La4PSe3 (Cmmm), (110) surface, ending in half a plane of Se over 2 La; r2SCAN+rVV10; outward relaxation of surface Se atoms relative to the slab center -0.15 Å
La₃Ga (Pm3̄m), (100) facet, terminated by a half layer of La over LaGa; DFT (r2SCAN); outward relaxation of surface La atoms relative to the slab center -0.45 Å
BaGdO₂ (R3̄m), (011̄2) facet, terminated by a half layer of BaGd over O; DFT (r2SCAN); outward relaxation of surface Gd atoms relative to the slab center -0.25 Å; outward relaxation of surface Ba atoms relative to the slab center 0.68 Å
RbLiO (Pnma), (001) surface, ending in Rb over O; DFT (r2SCAN); outward relaxation of surface Rb atoms relative to the slab center -0.17 Å